Calculated properties

We ran optB88-vdW//r²SCAN+rVV10 on the reaction HfCp(NMe2)3 → C11H22HfN3* + H* (by C-H scission; HfCp(NMe2)3 = (cyclopentadienyl)tris(dimethylamido)hafnium) at a full inhibitor layer of butanoic acid (bound by nPrCOOH → C4H7O2* + ½ H2; 6.1 per nm²), less one molecule per cell, on bare copper(111) (supercell area of 1.48 nm²) (remark: not checked against measurements; a product has no bond to the surface, and might desorb; the inhibitors move aside, over an unknown barrier) and found that its reaction energy before product desorption, relative to the separated reactants is 0.76 eV.

When the reaction Mo(cht)(CO)3 → Mo(cht)(CO)2* + CO* (and then CO leaves to the gas; Mo(cht)(CO)3 = tricarbonyl(cycloheptatriene)molybdenum) at a full inhibitor layer of ethanol (bound by EtOH → C2H5O* + ½ H2; 6.7 per nm²) on clean TiN(100) (supercell area of 1.78 nm²) is calculated with optB88-vdW//r²SCAN+rVV10 (remark: not checked against measurements), the reaction energy before product desorption, relative to the separated reactants is 1.15 eV and the net reaction energy with reactants and products at infinite separation is 1.40 eV.

We ran optB88-vdW//r²SCAN+rVV10 on the reaction [C6H6N]* + MoO2Cl2 → Cl* + [C6H6N]MoO2Cl at a full inhibitor layer of aniline (bound by aniline → C6H6N* + ½ H2; 3.9 per nm²), less one molecule per cell, on (2×1)-O/Mo(110) with 1/2 ML of O at 3-fold sites (supercell area of 1.82 nm²) (remark: not checked against measurements) and found that its net reaction energy with reactants and products at infinite separation is 0.55 eV.

When the reaction Ru(C6H6)* + H2 → Ru(H2)* + C6H6 (with the co-reactant's H-H bond parted) on hydroxylated monoclinic ZrO2(-111), with 4.5 bridging OH per nm², carrying the product of Ru(C6H6)(chd) → Ru(C6H6)* + chd (1.33 nm² cell) is calculated with optB88-vdW//r²SCAN+rVV10 (remark: not checked against measurements), the net reaction energy with reactants and products at infinite separation is 1.43 eV.

When the reaction O-H* + Hf(NO3)4 → O-Hf(NO3)3* + HNO3 at a full inhibitor layer of acetic acid (bound by AcOH + OH* → C2H3O2* + H2O; 6.7 per nm²), less one molecule per cell, on amorphous HfO₂ film surface with an areal OH density of 6.7/nm² (supercell area of 1.19 nm²) is calculated with optB88-vdW//r²SCAN+rVV10 (remark: not checked against measurements; a surface atom is drawn up, over an unknown barrier; one patch of a glass that a learned potential made), the reaction energy before product desorption, relative to the separated reactants is -0.89 eV and the net reaction energy with reactants and products at infinite separation is -0.42 eV.

When the reaction O-H* + Ni(dmap)2 → O-Ni(dmap)* + Hdmap (Ni(dmap)2 = bis(1-dimethylamino-2-propoxo)nickel) at a full inhibitor layer of (dimethylamino)trimethylsilane (bound by SiMe3(NMe2) + H* → SiC3H9* + C2H7N; 0.7 per nm²) on methylated amorphous SiO2 (a model of SiOCH), with 2.8 Si-CH3 and 1.4 OH per nm² (1.45 nm² cell) is calculated with rev-vdW-DF2//r²SCAN+rVV10 (remark: not checked against measurements; one patch of a glass that a learned potential made; the slab may have a lower form), the reaction energy before product desorption, relative to the separated reactants is 0.09 eV and the net reaction energy with reactants and products at infinite separation is 1.19 eV.

When the reaction Ru(CO)3(tmm·H)* + H2 → RuH(CO)3(tmm·H)* + H* (with that H on an atom that held the fragment) on amorphous MoO3 with 4.1 OH per nm² (a model of molybdenum's native oxide), carrying the product of O-H* + Ru(tmm)(CO)3 → O-Ru(CO)3(tmm·H)* (supercell area of 1.46 nm²) is calculated with r²SCAN+rVV10 (remark: not checked against measurements; one patch of a glass that a learned potential made; the path was followed in a higher electronic state), the reaction energy before product desorption, relative to the separated reactants is 0.51 eV.

When the reaction Ru(tmm)(CO)3 → Ru(tmm)(CO)2* + CO (Ru(tmm)(CO)3 = tricarbonyl(trimethylenemethane)ruthenium) on Si(100)-(2×1) surface with one OH and one H per dimer and all OH groups aligned on one side of the row (supercell area of 1.18 nm²) is calculated with rev-vdW-DF2//r²SCAN+rVV10 (remark: not checked against measurements), the reaction energy before product desorption, relative to the separated reactants is 0.82 eV, the net reaction energy with reactants and products at infinite separation is 1.02 eV and the energy of desorption of the volatile product is 0.20 eV.